DFT results

Formula & Space group & System & Functional & Ionization potential (IP) [eV] \\
\hline
orthorhombic BaO6Cl2(010) & Fdd2 & 13.3 Å film & r²SCAN & 7.44 \\